HfFeH3 [Cmcm] by r²SCAN → average electron effective mass 1.10 m0
tetragonal RaCoCm2S5 [I4/mcm] by r²SCAN → average electron effective mass 1.10 m0
monoclinic Bi2AgGeTe4 [P2/m] by r²SCAN+rVV10 → formation energy -0.10 eV/atom
orthorhombic C4H8O8V [Aea2] by HSE → computed minimum direct energy gap 4.46 eV
hexagonal Ga3IrRh2Ti3 [P-62m] by r²SCAN → shortest Rh–Ga distance 2.57 angstrom, shortest Ir–Ga distance 2.58 angstrom, shortest Ti–Rh distance 2.71 angstrom
tetragonal SnLa5Se4 [I4/m] by r²SCAN+rVV10 → mean La Bader volume 23.9 Å^3, mean Sn Bader volume 41.7 Å^3, mean Se Bader volume 33.8 Å^3
rhombohedral Ga12Zn6Pt [R-3] by r²SCAN → formation energy -0.02 eV/atom
hexagonal SnHf4MgC2 [P-6m2] by r²SCAN → bulk modulus B_0 123 GPa
KWSbO6 [Ima2] by r²SCAN → energy separation ΔE to the next valence band 0.02 eV
tetragonal Ta5Sr3O15 [P4/mbm] by r²SCAN → cell volume per atom 13.3 A^3/atom
monoclinic Pd2Te2Se [P21/m] by r²SCAN → real dielectric function ε_1(633 nm) -10, optical dielectric constant (imaginary part, 633 nm) 19
monoclinic In2MnBr6Cl2 [C2/m] by r²SCAN+U+rVV10 → Br 4p-band center vs. VBM (occupied states) -1.58 eV, number of electrons in occupied 3p states per Cl atom 5.5, Cl 3p-band center vs. VBM (occupied states) -2.39 eV
orthorhombic Na3LuC3O9 [Ama2] by r²SCAN → electron DOS mass m_de 0.77 m0, electron effective density of states (Nc) at 300 K 1.7e+19 per cm³, energy difference between the first and second conduction bands 0.26 eV, effective hole mass 3.3 m0, m_h* (DOS) 3.6 m0, effective DOS N_v (T = 300 K) 1.7e+20 per cm³
orthorhombic Sr6FeC2N7 [P21212] by r²SCAN → number of electrons in occupied 3d states per Fe atom 6.5, Fe 3d-band center vs. VBM (occupied states) -2.05 eV, number of electrons in occupied 2p states per C atom 2.0, C 2p-band center vs. VBM (occupied states) -7.27 eV, number of electrons in occupied 2p states per N atom 4.4, N 2p-band center vs. VBM (occupied states) -3.56 eV
tetragonal PtNi3 [P4/mmm] by r²SCAN → number of electrons in occupied 3d states per Ni atom 8.8, barycentre of the filled part of the Ni 3d band referenced to the Fermi energy -2.20 eV, number of electrons in occupied 5d states per Pt atom 9.0, barycentre of the filled part of the Pt 5d band referenced to the Fermi energy -3.88 eV
Sc3NiSi3 [C2/m] by r²SCAN → Ni-site V_zz 2.39 ×10²¹ V/m², nickel electric field gradient (EFG) asymmetry parameter 0.68, magnitude of e²qQ/h at the Ni site 9.37 MHz, highest Ni NQR frequency 5.03 MHz